Crystal & Symmetry & Case & Theory & Result & measured \\
\hline
GeCOF6 & P1 & - & rev-vdW-DF2 & formation energy from the elements -2.02 eV per atom & - \\
V2WRe & P4/mmm & - & DFT (r2SCAN) & shear elastic modulus 122 GPa; Young's modulus 319 GPa & - \\
Li2In3Si2Sb & Imm2 & - & DFT (r2SCAN) & crystallographic density D_x 4.66 g/cm3; ΔE vs. competing phases 67 meV/atom; cohesive energy 2.98 eV per atom & - \\
W2RhPt3 & C2 & - & DFT (r2SCAN) & bulk modulus B_0 315 GPa & - \\
manganous oxide & I-4m2 & - & r2SCAN+U & formation energy from the elements -1.97 eV per atom & MnO (cubic, Fm-3m): formation enthalpy -385.1 kJ/mol (298 K) \\
Mg2Zn2RuMo5N10 & P63/mmc & - & hybrid DFT (HSE06) & calculated E_gap 0.00 eV & - \\
RhAsSe & P213 & (210) surface & r2SCAN+D4 & surface energy per unit area 1.67 J m⁻² & - \\
HgS & C2/c & - & hybrid DFT (HSE06) & calculated E_g (direct) 2.61 eV & HgS (P3121): band gap 2.1 eV (red form) \\